Simulation summary

[PET-OMat-S (machine-learned potential)] Ga5NAs3Bi in R3m: compression modulus = 55 GPa
[PET-OMat-S (machine-learned potential)] ZrRuCoGa in F-43m: compression modulus = 179 GPa
[r2SCAN] MnFePtPd in Imm2: compression modulus = 166 GPa
[MACE-MPA-0 (machine-learned potential)] Zr3Ni4 in I4/mmm: compression modulus = 111 GPa